DFT results

We ran r²SCAN on cubic Co2PtS4 in Fd-3m and found that its mean Bader effective charge Q_B of Co is 0.74 e, its mean Bader effective charge Q_B of Pt is 0.21 e and its mean Bader effective charge Q_B of S is -0.43 e.
We ran r²SCAN on tetragonal BaPtSn3 in I4mm and found that its (ρλ)_max (worst transport axis) is 25.6 ×10⁻¹⁶ Ω m².
We ran r²SCAN+rVV10 on C5H4AgN2O6Re in P21/c and found that its hole DOS mass m_dh is 6.3 m_e, its valence band effective density of states N_v at 300 K is 4e+20 cm⁻³ and its energy separation between the two highest valence bands is 0.00 eV.
When Sr3CaMn2FeO10 in I4mm is calculated with r²SCAN+U, the local magnetic moment on Fe is 3.38 Bohr magnetons.
We ran r²SCAN on orthorhombic NbRh in Pmma and found that its formation energy is -0.43 eV/atom.
When tetragonal Pd6AgSb in P4/mmm is calculated with r²SCAN, the imaginary part of the interband dielectric function at 3 eV is 11 and the imaginary part of the interband dielectric function at 5 eV is 5.3.
When nabimusaite (KCa12Si4O18(SO4)2F) is calculated with r²SCAN, the principal EFG component V_zz at the K site is 1.60 ×10²¹ V/m², the (V_xx − V_yy)/V_zz at the K site is 0.00, the modulus of the potassium nuclear quadrupole coupling e²Qq/h is 2.33 MHz, the highest K NQR frequency is 1.16 MHz, the principal EFG component V_zz at the S site is 0.98 ×10²¹ V/m² and the (V_xx − V_yy)/V_zz at the S site is 0.00.
When HoMgIn in P-62m is calculated with r²SCAN, the imaginary part of the interband dielectric function at 0.5 eV is 22, the imaginary part of the interband dielectric function at 0.75 eV is 31, the imaginary part of the interband dielectric function at 1 eV is 41, the imaginary part of the interband dielectric function at 1.25 eV is 38, the imaginary part of the interband dielectric function at 1.5 eV is 41 and the imaginary part of the interband dielectric function at 2 eV is 25.
We ran r²SCAN on monoclinic Pd8AgTe2 in C2/m and found that its (ρλ)_max (worst transport axis) is 23.0 ×10⁻¹⁶ Ω m².
We ran r²SCAN+rVV10 on monoclinic C12H16CdK2N12O16 in C2/m and found that its energy above the hull (EAH) is 0.0 meV per atom, its cohesive energy E_c is 4.89 eV/atom and its density ρ is 2.26 g/cm³.
When C13H17ClN4O4 in P21 is calculated with HSE, the theoretical band-gap energy is 4.38 eV.
When La2Rh4PdAs3 in P-4m2 is calculated with r²SCAN, the imaginary part of the interband dielectric function at 3 eV is 13 and the imaginary part of the interband dielectric function at 5 eV is 8.3.
We ran r²SCAN on HfTi2NiIr2Al3 in Amm2 and found that its mean atoms-in-molecules (AIM) basin volume for Hf is 13.0 Å³, its mean atoms-in-molecules (AIM) basin volume for Ti is 10.0 Å³, its mean atoms-in-molecules (AIM) basin volume for Ni is 24.3 Å³, its mean atoms-in-molecules (AIM) basin volume for Ir is 27.7 Å³ and its mean atoms-in-molecules (AIM) basin volume for Al is 8.3 Å³.
When tetragonal Sc2RhAg in P4/mmm is calculated with r²SCAN, the mean Bader effective charge Q_B of Sc is 1.57 e, the mean Bader effective charge Q_B of Rh is -1.79 e and the mean Bader effective charge Q_B of Ag is -1.35 e.
When trigonal TaNb2Fe8Al in P3m1 is calculated with r²SCAN, the formation energy is -0.08 eV/atom.
When orthorhombic YCuSnTeSe2 in Cmcm is calculated with r²SCAN with spin–orbit coupling, the r²SCAN bandgap including SOC is 0.50 eV.
We ran r²SCAN shifted to the HSE06 gap on rhombohedral Ca3Ta4O12F2 in R-3m and found that its refractive index for 589 nm light polarised normal to the c axis is 2.02 and its index of refraction along c at a wavelength of 589 nm is 1.96.
We ran r²SCAN on Cu2TiS3 in C2/m and found that its formation energy is -0.91 eV/atom.
When orthorhombic BaSrAuN in Cmcm is calculated with r²SCAN+rVV10, the a-axis hole effective mass is 0.38 m_e, the effective mass of holes in the c direction is 0.49 m_e and the hole eff. mass (b direction) is 1.5 m_e.
When Sr2PtCu3Sn4 in P-4m2 is calculated with r²SCAN, the imaginary part of the interband dielectric function at 0.5 eV is 58, the imaginary part of the interband dielectric function at 0.75 eV is 49, the imaginary part of the interband dielectric function at 1 eV is 23, the imaginary part of the interband dielectric function at 1.25 eV is 29, the imaginary part of the interband dielectric function at 1.5 eV is 17 and the imaginary part of the interband dielectric function at 2 eV is 9.5.
We ran r²SCAN+U on orthorhombic V3P6O20 in C2221 and found that its E_VBM − E_VBM(opposite spin) is 1.96 eV and its onset of opposite-spin states above the bottom of the conduction band is 0.91 eV.
We ran r²SCAN on CaLa2Rh4Sn3 in P-4m2 and found that its shortest Rh–Sn distance is 2.61 Å, its shortest Ca–Rh distance is 2.78 Å and its shortest La–Rh distance is 3.39 Å.
When monoclinic Tl2U2HfTe6 in C2/m is calculated with r²SCAN+rVV10, the formation energy is -0.84 eV/atom.
We ran r²SCAN+rVV10 on monoclinic Cd3(TeO3)2Br2 in C2/m and found that its n(Br 4p) per atom summed over filled states is 5.7, its mean energy of the filled bromine 4p states measured from the valence band edge is -1.43 eV, its n(O 2p) per atom summed over filled states is 5.1 and its mean energy of the filled oxygen 2p states measured from the valence band edge is -2.63 eV.
When tetragonal RbPdPS4 in I4/mcm is calculated with r²SCAN+rVV10, the mean energy of the filled sulfur 3p states measured from the valence band edge is -2.84 eV.
We ran r²SCAN on orthorhombic CeDyS3 in Pnma and found that its mean atoms-in-molecules (AIM) basin volume for Ce is 19.5 Å³, its mean atoms-in-molecules (AIM) basin volume for Dy is 15.6 Å³ and its mean atoms-in-molecules (AIM) basin volume for S is 26.5 Å³.
We ran r²SCAN on LaRu2B2 in I4/mmm and found that its mean atoms-in-molecules (AIM) basin volume for La is 21.8 Å³, its mean atoms-in-molecules (AIM) basin volume for Ru is 17.8 Å³ and its mean atoms-in-molecules (AIM) basin volume for B is 11.5 Å³.
We ran r²SCAN shifted to the HSE06 gap on monoclinic EuY3(PO4)4 in Cm and found that its refractive index extrapolated to infinite wavelength is 1.69, its high-frequency relative permittivity is 2.85, its n at 589 nm is 1.70, its zero-frequency electronic birefringence Δn(0) is 0.088, its optical birefringence at 589 nm is 0.097 and its ν_d is 60.
When triclinic CaAl2B28 in P1 is calculated with r²SCAN, the theoretical band-gap energy is 0.97 eV.
We ran r²SCAN+rVV10 on tetragonal CuSbAs2 in I-42d and found that its solar absorptance of an opaque sample is 52 %, its luminous transmittance of a 10 nm thick film is 27 %, its hyperbolic spectral bandwidth Δ(ħω) is 0.00 eV and its avg. Im ε_inter for λ from 800 to 2500 nm is 23.
When YSc5Pt6 in Cmmm is calculated with r²SCAN, the principal EFG component V_zz at the Y site is -0.29 ×10²¹ V/m² and the (V_xx − V_yy)/V_zz at the Y site is 0.85.
We ran HSE on triclinic Mn3OF8 in P-1 and found that its theoretical smallest valence-to-conduction band separation at the same k-point is 2.01 eV.